At the MS2 level, CrTiNbN3 (P3m1) shows a net magnetic moment μ of 0.40 μ_B/atom.
According to r2SCAN meta-GGA, Al$_2$Ni$_3$ (P4/mmm, #123) has a net magnetic moment μ of 0.04 μ_B/atom.